First-principles data

[HSE06 hybrid DFT] VNi in I4₁/amd, no. 141 (remark: doubtful: it includes the strain energy of another functional's geometry): energy relative to the CsCl-type phase = 76.67 meV atom⁻¹
[WC] PdIn in C2/m (remark: doubtful: it includes the strain energy of another functional's geometry): energy relative to the CsCl-type phase = -0.080 meV atom⁻¹
[MEAM (force field)] PdCu in Pnma, no. 62: energy relative to the CsCl-type phase = 2.56 meV atom⁻¹
[HSE06 hybrid DFT] TiBi in P6₃/mmc, no. 194, starting model isostructural with NiAs (remark: doubtful: it includes the strain energy of another functional's geometry): energy relative to the CsCl-type phase = -262.6 meV atom⁻¹